Crystal	Space group	Functional	Remark	Mixing energy relative to HfZr$_2$TiO$_8$ and HfZr$_2$TiS$_8$ in the C222 structure [meV/atom]
HfZr$_2$TiS$_4$O$_4$	C2	HSE06 hybrid DFT	doubtful: the cell and its end members may not have kept one structure	205.8
HfZr$_2$TiS$_6$O$_2$	C2	rMS-RPBEl	doubtful: the cell and its end members may not have kept one structure	177.6